Compound  Case  Method  Remark  Result
N on O's site with added H near the interface of amorphous Al2O3 on β-Ga2O3(-201)  1.1 Å into β-Ga$_2$O$_3$ from interface 1  r2SCAN  one site in one model; not checked against measurements  passivation reaction energy (negative if exothermic) exchanging atoms with H2 molecules (Fermi level at mid-gap of β-Ga2O3) -1.81 eV
an O dangling bond (backed by one Ge) with added H near the interface of GeO2 on Ge(110)  1.6 Å into the amorphous GeO2 from interface 1  HISS  one site in one model; the defect moves or rebonds away from this site; its rebonding leaves an atom further out short of a bond; a lower structure may be missing; not checked against measurements  ΔE$_{rxn}$ for passivation (ref. molecular H$_2$, E$_F$ at Ge midgap, neg. = exothermic) -1.59 eV
O vacancy with added 2 H near the interface of SiO2 on Si(001) (model 3)  d$_{int}$ = 1.8 Å (in a-SiO$_2$, from interface #1)  HSE06  one site in one model; its depth differs with its charge; not checked against measurements  ΔE$_{rxn}$ for passivation (ref. molecular H$_2$, E$_F$ at Si midgap, neg. = exothermic) -0.64 eV
Si DB (back bonds: 2 Si, 1 O) + H near the HfSiO$_4$/Si(001) interface  top interface HfSiO$_4$/Si(001), no. 1, 0.7 Å on the Si side  r2SCAN  one site in one model; a lower structure may be missing; the same calculation in HSE06 missed its lab check  ΔE$_{rxn}$ for passivation (ref. molecular H$_2$, E$_F$ at Si midgap, neg. = exothermic) -1.23 eV
Si on Zn's site with added H near the interface of amorphous Al2O3 on ZnO(11-20)  distance from interface 1 into the ZnO: 2.4 Å  HISS  one site in one model; not checked against measurements  ΔE(passivation) with H$_2$ molecules as the source or sink of atoms, for ε$_F$ at midgap in ZnO (negative values exothermic) -0.54 eV
Ti on Si's site with added H near the interface of Si4O5N2 on Si(001)  3.1 Å into the Si from interface 1  r2SCAN  one site in one model; not checked against measurements  ΔE$_{rxn}$ for passivation (ref. molecular H$_2$, E$_F$ at Si midgap, neg. = exothermic) 0.25 eV
V_O with 2 added H near the a-SiO$_2$/a-InGaZnO$_4$ interface  d$_{int}$ = 0.7 Å (in a-InGaZnO$_4$, from interface #2)  HISS  one site in one model; includes a wider rearrangement of the stack; an unsure charge correction; a lower structure may be missing; the passivant doesn't stay bonded at the defect; not checked against measurements  ΔE of the passivation reaction with H$_2$ molecules as reference, E$_F$ = midgap of a-InGaZnO$_4$ (ΔE < 0 exothermic) -4.19 eV
O-deficient site (V_O) with added H close to the a-HfO$_2$/a-Al$_2$O$_3$ interface  d$_{int}$ = 5.5 Å (in a-HfO$_2$, from interface #1)  HISS  one site in one model; a lower structure may be missing; the passivant doesn't stay bonded at the defect; includes a wider rearrangement of the stack; an unsure charge correction; not checked against measurements  ΔE of the passivation reaction with H$_2$ molecules as reference, E$_F$ = midgap of a-HfO$_2$ (ΔE < 0 exothermic) -0.64 eV
an N dangling bond (backed by two Si and one Ga) with added H near the interface of Si3N4 on the polar faces of GaN  1.1 Å into the amorphous Si3N4 from interface 1, the Ga face, (0001), of GaN against Si3N4  r2SCAN  one site in one model; a lower structure may be missing; not checked against measurements  ΔE(passivation) with H$_2$ molecules as the source or sink of atoms, for ε$_F$ at midgap in GaN (negative values exothermic) -1.66 eV
an O vacancy with added 2 H near the interface of SiO2 on Si0.5Ge0.5(001) strained to Si  0.3 Å into the Si0.5Ge0.5 from interface 1  HISS  one site in one model; not checked against measurements  ΔE(passivation) with H$_2$ molecules as the source or sink of atoms, for ε$_F$ at midgap in Si$_{0.5}$Ge$_{0.5}$ (negative values exothermic) -0.66 eV
Ge vacancy with added H near the interface of pseudomorphic Si0.5Ge0.5 on Si(001)  distance from interface 1 into the Si$_{0.5}$Ge$_{0.5}$: 3.5 Å  r2SCAN  one site in one model; not checked against measurements  ΔE(passivation) with H$_2$ molecules as the source or sink of atoms, for ε$_F$ at midgap in Si$_{0.5}$Ge$_{0.5}$ (negative values exothermic) -0.48 eV
C_Si–H complex near the SiO$_2$/4H-SiC(11$\bar{2}$0) interface  distance 6.8 Å from interface 1 into 4H-SiC  HISS  one site in one model; not checked against measurements  passivation reaction energy referenced to H$_2$ molecules, with the Fermi level at midgap of 4H-SiC (negative = exothermic) 0.47 eV
an O vacancy with added H near the interface of monoclinic HfO2(001) on amorphous SiO2  2.0 Å into the amorphous SiO2 from interface 1  HSE06  one site in one model; includes a wider rearrangement of the stack; not checked against measurements  passivation reaction energy (negative if exothermic) exchanging atoms with H2 molecules (Fermi level at mid-gap of monoclinic HfO2) -0.48 eV
Si on As's site with added H near the interface of Al2O3 on As-terminated In0.5Ga0.5As(001)  interface 1 (Al$_2$O$_3$ on the upper As-terminated In$_{0.5}$Ga$_{0.5}$As(001) face), 3.8 Å into the In$_{0.5}$Ga$_{0.5}$As  HSE06  one site in one model; not checked against measurements  ΔE(passivation) with H$_2$ molecules as the source or sink of atoms, for ε$_F$ at midgap in In$_{0.5}$Ga$_{0.5}$As (negative values exothermic) -0.08 eV
dangling bond on oxygen bridging two hafnium atoms, with hydrogen introduced, near the interface of an amorphous HfO$_2$ film on a single layer of WS$_2$  d$_{int}$ = 1.2 Å (in a-HfO$_2$, from interface #1)  HISS  one site in one model; a lower structure may be missing; not checked against measurements  reaction energy for passivation exchanging atoms with gas-phase H$_2$, Fermi level at mid-gap of monolayer WS$_2$, exothermic negative -1.70 eV
an N vacancy with added H near the interface of Al2O3 on GaN(0001)  4.1 Å into the GaN from interface 1, the Ga face, (0001), of GaN against Al2O3  HISS  one site in one model; the passivant doesn't stay bonded at the defect; not checked against measurements  ΔE(passivation) with H$_2$ molecules as the source or sink of atoms, for ε$_F$ at midgap in GaN (negative values exothermic) -0.01 eV
interfacial N dangling bond backed by three Ga, with H added, in HfO$_2$/GaN(0001)  d = 1.3 Å into GaN, interface 2: N-polar GaN(000$\bar{1}$)/HfO$_2$  HISS  one site in one model; a lower structure may be missing; not checked against measurements  ΔE(passivation) with H$_2$ molecules as the source or sink of atoms, for ε$_F$ at midgap in GaN (negative values exothermic) -2.36 eV
interfacial O-vacancy–2H complex at the Al$_2$O$_3$/GaAs(001) interface with As termination  1.8 Å deep in a-Al$_2$O$_3$ from interface 1 (top As-terminated (001) surface of GaAs)  r2SCAN  one site in one model; not checked against measurements  ΔE(passivation) with H$_2$ molecules as the source or sink of atoms, for ε$_F$ at midgap in GaAs (negative values exothermic) -0.41 eV
O on N's site with added H near the interface of Si3N4 on the polar faces of Al0.25Ga0.75N  4.1 Å from interface 1 on the Al$_{0.25}$Ga$_{0.75}$N side, metal-face Al$_{0.25}$Ga$_{0.75}$N(0001) in contact with Si$_3$N$_4$  HISS  one site in one model; the passivant doesn't stay bonded at the defect; its depth differs with its charge; not checked against measurements  ΔE(passivation) with H$_2$ molecules as the source or sink of atoms, for ε$_F$ at midgap in Al$_{0.25}$Ga$_{0.75}$N (negative values exothermic) 1.37 eV